Compound	Space group	Case	Functional	Remark	Result
BN	F-43m	C migration by the interstitial mechanism, path: the lowest for long-range travel, charge +2	DFT-r2SCAN	not checked against measurements	barrier height for migration 1.48 eV; migration volume (positive if pressure raises the barrier) 0.5 Å^3; lowest slope of migration energy vs. tensile biaxial strain in the (001) plane among hop orientations -80 meV/%; dE_m/dε for in-plane biaxial strain, (001) plane (ε > 0 in tension, max. over orientations) 107 meV/%; min. dE_m/dε over orientations (uniaxial stress ∥ [110], tensile ε > 0) -138 meV/%; max. dE_m/dε over orientations (uniaxial stress ∥ [110], tensile ε > 0) 62 meV/%
monoclinic HfO2	P21/c	Os on Hf's site, net spin 1 μB at charge -1 and 0 μB at charge -2	DD-r2SCAN	the host also self-traps holes; such values missed their lab check	vertical luminescence energy for valence-band hole capture, initial defect charge -2 3.96 eV; vertical valence-band-to-defect transition energy, initial charge -1 6.16 eV
Cl-loss channel forming CCl⁻ in DEA to gaseous CCl₂	-	-	CCSD(T)//ωB97X-D3(BJ)	not checked against measurements	0 K thermochemical threshold energy 2.10 eV
CHC* → C2* + H* on Ir(111)	-	-	harmonic transition-state theory on RPBE//rev-vdW-DF2	-	lg(k_fwd/s⁻¹) at 200 °C -1.6; lg(k_fwd/s⁻¹) at 300 °C 1.0; lg(k_fwd/s⁻¹) at 400 °C 2.9; log10 of the reverse rate coefficient in s⁻¹ per surface site at 300 °C, for unit coverages of the reacting species 6.6
low-density amorphous InGaZnO₄ (5.53 g/cm³)	-	O atom (neighbours Zn at 1.93 Å (which has 4 O), Zn at 2.01 Å (4 O), In at 2.17 Å (5 O), In at 2.43 Å (5 O)), defect-free, melt-quenched sample 1, broadened by 1 eV, energy scale aligned to the experimental peak of ZnO	r2SCAN with a full core hole	not checked against measurements; a learned potential made the glass	oxygen K-edge photoabsorption cross section at peak 1 of 2 0.78 Mb; O K-edge XANES peak height (absolute cross section, 2nd of 2 peaks) 0.94 Mb
Cu₄Lu₃Si₄	Immm	r²SCAN geometry, a < b < c setting	r2SCAN with spin–orbit coupling + Boltzmann transport with a constant mean free path	the same calculation in r2SCAN missed its lab check; so anisotropic that a polycrystal's value can lie far from the mean	apparent carrier density 1/(e·abs(⟨RH⟩)) at 295 K 0.855 ×10²² cm⁻³; Hall mobility at 295 K normalized to a 1 nm mean free path 2.60 cm²/(V s)
alpha-Al2O3	R-3c	Mn on Al's site	DFT-r2SCAN	-	Bader charge of the Mn atom in charge state +1 2.01 e; Bader charge of the Mn atom in charge state 0 1.82 e; Bader charge of the Mn atom in charge state -1 1.48 e
a-InGaO (In:Ga = 3:1)	-	In atom (bonded to 6 O; 3.59 Å from the defect) at an O vacancy holding two H (charge 0; as two H on metals; the missing O was bonded to 1 In and 2 Ga; nearest metals Ga at 1.8 Å, In at 2.2 Å, Ga at 2.5 Å, Ga at 2.9 Å and Ga at 3.5 Å)	DFT-r2SCAN	not checked against measurements; a learned potential made the glass; with the core hole its sign may differ	initial-state ΔBE(In 1s) vs. the In mean in the defect-free film -0.18 eV; initial-state ΔBE(In 1s) vs. the same atom without the defect 0.00 eV
SH⁺ + Zr(SH)₃ + 2e⁻ fragmentation channel of gas-phase Zr(SH)₄ under electron impact	-	-	CCSD(T)//ωB97X-D3(BJ)	not checked against measurements	0 K thermochemical threshold energy 14.17 eV
non-crystalline SiCN hydrogenated to 39 at.% H (cell formula Si₃₆N₂₂C₂₈H₅₄)	-	reaction Si-N + HF → Si-F + H-N of one molecule with one Si-N bond, at one 1.77 Å bond picked as typical, with the attacked Si bonded to 1 N and 3 C, and the leaving N to 3 Si at angles of 113° and 119° to the bond, in the product	r2SCAN+rVV10	the glass is a bond-switching model	net atomic charge on the attacked Si (Bader) 2.89 e; Bader charge on the leaving N atom -2.01 e; net Bader charge on the reacting molecule's F -0.87 e; Bader effective charge of the H atom that undergoes transfer 0.47 e
bare (0001)-oriented ruthenium surface	-	C atom (in C6H18N3Si; bonded to 3 H and N; C-N 1.45 Å) of reacted SiH(NMe2)3 (split into C6H18N3Si (on Ru) and H (on Ru)), coverage 0.99 × 10¹⁴ cm⁻²	r2SCAN on r2SCAN+rVV10 geometries	other products may be lower	Bader atomic charge q(C) in the electronic ground state 0.34 e
reaction of the AlN model cluster Al(OH)₂(H₂O)-NHAl(OH)₂(H₂O) with two molecules of HF in water that breaks the Al–N bond	-	route starting with metal binding of the new group, in 1 M pre-associated etchant with 3 extra explicit solvent waters	ωB97M-V/C-PCM//B3LYP-D4	this method missed its lab check; no saddle was found, so a constrained structure stands in for it; includes the metal's uptake of water; the metal may hold too few waters; forms with a further bridge, which can be much lower, were left out	ΔG(separated reactants → Al-N cleavage TS3) at 25 °C -51.9 kJ/mol